{"compound": "titanium monofluoride", "space_group": "F-43m", "system": "at 10 GPa", "method": "MACE-MPA-0 (machine-learned potential)", "enthalpy with the P42/mmc phase taken as zero [meV/atom]": 329.9}